First-principles data

[r2SCAN meta-GGA] Na3ScGe2O7 (Pnma) (remark: without LO-TO splitting): ω_max(Γ) = 872 cm-1
[r²SCAN+rVV10] Zn₂NBr (Pna2₁, #33) (remark: without LO-TO splitting): ω_max(Γ) = 711 cm-1